When the complex formed by Ti substituting for Si and a Si antisite on the N site in β-trisilicon tetranitride in P6_3/m (charge +3, spin 1, on the N site with 3 Si at a mean 1.74 Å, about Cs symmetry) is calculated with HSE06, the combined contribution of all nitrogen atoms to the net spin magnetisation is 0.14 electrons, the combined contribution of all silicon atoms to the net spin magnetisation is 0.13 electrons and the combined contribution of all titanium atoms to the net spin magnetisation is 1.73 electrons. When ZnO in P63mc (wurtzite structure, under a constant hydrostatic tension of 2 GPa, in shear on (0001) along [1-100], other stresses relaxed, stress and strain counted from the hydrostatic state) is calculated with r2SCAN, the shear stress (true) at 1.4% applied shear strain is 0.57 GPa, the shear stress (true) at 3.5% applied shear strain is 1.39 GPa, the shear stress (true) at 7% applied shear strain is 2.71 GPa, the shear stress (true) at 10.5% applied shear strain is 3.94 GPa, the shear stress (true) at 14% applied shear strain is 5.07 GPa and the shear stress (true) at 17.5% applied shear strain is 6.12 GPa. We ran RPBE on r2SCAN geometries on Y diffusion via vacancies in Ni2Si (dinickel silicide) in Pnma (Ni sublattice, paired with V_Ni, lattice parameters b < a < c) (remark: not checked against measurements; the host rearranges differently round the pair and the lone vacancy) and found that its vacancy–solute binding energy, positive for attraction is 0.49 eV. When an additional N atom in a-Ru70Ta30 (in one cell, at the highest saddle of the easiest endless path, with nearby atoms Ru 1.99, Ru 2.07, Ru 2.07, Ta 2.09, Ta 2.09, Ta 2.66 Å away, without zero-point energy) is calculated with RPBE on rescaled r2SCAN geometries (remark: not checked against measurements; for H in metallic glasses such barriers are mostly above the measured ones; a learned potential made the glass), the per-atom permeation barrier relative to gaseous N2 is 0.68 eV and the activation energy for diffusion is 1.62 eV. We ran r2SCAN+rVV10 on the band of the Ge-H stretch of GeH bonded to three Si (one mode per cell) on Si0.5Ge0.5(100) with OH at each dimer's Si site and H at its Ge site, arranged on alternate sides of the dimer row (cell area 1.2 nm²) (remark: not checked against measurements; one random arrangement of the alloy) and found that its IIR per cell (E ⊥ surface) is 17 km/mol. We ran r2SCAN+rVV10 on isolated Ta(ads) on biaxially strained Ti(0001) (ε = −3%, compressive) (remark: this method missed its lab check on metal adatoms; the clean slab's structure differs between functionals) and found that its atomic adsorption energy with respect to the isolated atom (negative means binding) is -6.255 eV. We ran DD-PBE0 on HSE06 geometries on Sr substituting for Ga in wurtzite gallium mononitride in P6_3mc (charge +1, spin 1, about Cs symmetry, nucleus: Ga with 4 N at 1.91 to 1.96 Å, 1.96 Å from the atom with the most spin, mean of 2 alike) (remark: the isotropic part lacks core polarization) and found that its ⁶⁹Ga isotropic hyperfine coupling is -41.8 MHz and its axial hyperfine coupling constant b of ⁶⁹Ga (with A∥ = a + 2b) is -0.69 MHz. When the W_Ru-N_i pair in Ru (elemental ruthenium) in P6_3/mmc (96-site supercell, pair separation 2.02 Å, 4 common host neighbors, N coordinated by 5 Ru) is calculated with r2SCAN, the change in total relaxation volume on association of the two defects is -0.2 Å^3, the largest displacement among the host lattice atoms is 0.14 Å, the net Bader charge of tungsten is 1.05 e, the minimum W-Ru distance is 2.59 Å, the off-centre shift of tungsten relative to its lattice site is 0.12 Å and the net Bader charge of nitrogen is -1.19 e. When the band of the bend of OH bonded to Si (mixed with the motion of the slab's own bonds; the 3rd highest in wavenumber of 3 such; one mode per cell) at the reacting site before the step O-H* + O-MoOCl3* → (O)2MoOCl2* + HCl (earlier: MoOCl4 binds at O-H and loses Cl as HCl) on amorphous SiO2 slab bearing 4.1 OH per square nanometer of surface (cell area 1.5 nm²) is calculated with PBEsol (remark: not checked against measurements; one small patch, and a learned potential made the glass), the IIR per cell (E ⊥ surface) is 0.7 km/mol. When interstitial H in a non-crystalline In-Sn-Zn mixed oxide (In:Sn:Zn = 4:1:1 by moles of metal) (model 3 (150 atoms/cell)) is calculated with HSE06 (remark: a learned potential made the glass; the activation energy is too high, to judge by measurements on In-Ga-Zn oxides), the long-range migration barrier from the lowest-energy site, charge state +1 is 1.41 eV. We ran ωB97M-V//ωB97X-D3(BJ) on the gas-phase ligand-exchange reaction GeH4 + Al(CH3)2Cl → GeH3Cl + AlH(CH3)2 (remark: not checked against measurements; the saddle lies below the separated products) and found that its enthalpic barrier at 298 K from infinitely separated reactants along the singlet reaction path is 100.6 kJ/mol. When the reaction Al(CH3)3* → Al(CH3)2* + CH3* on Al-terminated γ-TiAl(110) precovered with 17.5 F per nm² (surface cell area 1.37 nm²) is calculated with rev-vdW-DF2 (remark: this method missed its lab check on clean surfaces' barriers; the surface itself rearranges; the layer rearranges into a lower form than its reference; the layer has a lower arrangement that the search missed; the barrier may be too high, as the path starts above the reactants' lowest state; the search may have missed a lower arrangement of the layer; may include a further rebuilding of the surface), the activation barrier for the back reaction starting from separately adsorbed products is 1.90 eV. We ran r2SCAN+rVV10 on Pca2₁ HfO2 with Ga on 9.38% and V on 9.38% of the cation sites (fully relaxed, single Hf26Ga3V3O64 SQS) and found that its V per cation is 32.85 Å^3 and its mean displacement of the anions along the polar axis from the cubic fluorite positions is 0.195 Å. We ran r2SCAN on r2SCAN+rVV10 geometries on intact adsorbed Ti(OiPr)4 on clean MgO(100) slab (coverage 0.57 × 10¹⁴ cm⁻²) and found that its adsorbate-induced VL shift vs. the surface before adsorption is -0.21 eV. When Fe on Ga's site next to Ge on Ga's site in β-Ga2O3 in C2/m (charge 0, spin 2, on the Ga site with 4 O at a mean 1.84 Å and the Ga site with 6 O at a mean 2.00 Å, about C1 symmetry, nucleus: O with 2 Ga at 1.79 to 1.90 Å and 1 Fe at 2.06 Å, 2.06 Å from the atom with the most spin) is calculated with HSE06, the ¹⁷O hyperfine coupling (Axx + Ayy + Azz)/3 is -11.5 MHz, the axial component of the ¹⁷O hyperfine tensor, (A∥ − A_iso)/2 is -1.74 MHz, the ¹⁷O quadrupolar coupling constant CQ is -4.62 MHz, the ηQ is 0.73, the Voronoi spin population of the atom is 0.046 electrons and the l = 0 projected spin population in the atom's PAW sphere is 0.005 electrons. We ran RPBE//rev-vdW-DF2 on HCOOH* → CHOH* + O* on Mo(110) precovered with 2.7 N(CH3)2/nm² (surface cell area 1.12 nm²) (remark: the barrier may be too high, as the path starts above the reactants' lowest state) and found that its activation barrier relative to the adsorbed reactant is 0.19 eV, its activation barrier for the back reaction starting from separately adsorbed products is 1.53 eV and its difference in gas-referenced transition-state energy between the covered and clean surfaces (covered − clean) is 0.04 eV.